Calculated properties

1. C2H5N3S2 (P21, No. 4): r2SCAN + SOC hole-band spin splitting 0.00 meV, conduction-band spin splitting 1 meV
2. YInSeS (P-6m2, No. 187): r2SCAN + SOC hole-band spin splitting 0.00 meV, conduction-band spin splitting 76 meV
3. Na2SrBe2F8 (R-3m, No. 166): r2SCAN + SOC hole-band spin splitting 0.00 meV, valence-band spin-splitting coefficient α 0.00 eV Å, conduction-band spin splitting 0.00 meV, k-linear conduction-band spin-splitting coefficient 0.00 eV Å
4. Cs2BaIn2Br6 (C2/m): r2SCAN + SOC hole-band spin splitting 0.00 meV, valence-band spin-splitting coefficient α 0.00 eV Å, conduction-band spin splitting 0.00 meV, k-linear conduction-band spin-splitting coefficient 0.00 eV Å